Calculated properties

Compound & System & Method & WBI of the Ge–Ge bond to the leaving group & IAO atomic charge at the Ge centre [e] & Leaving-germanium IAO charge [e] \\
\hline
the second transition state in the aqueous oxidation of the Ge-Ge bond of Ge(GeH3)2(OH)-GeH3 (a cluster model of germanium) by H2O2 with NH3 & 3 further explicit waters, etchant at 1 mol/L, its parts already together, multistep oxidation; at this point: Ge-O forms, Ge-Ge breaks, O-O breaks and H transfer & ωB97M-V/SMD//B3LYP-D4 & 0.65 & 0.66 & 0.15 \\